Simulation summary

At the r²SCAN level, KBe2BO3F2 (R32, #155) (at 5 GPa) shows a hole mass (harmonic mean over directions) of 3.068 m_e.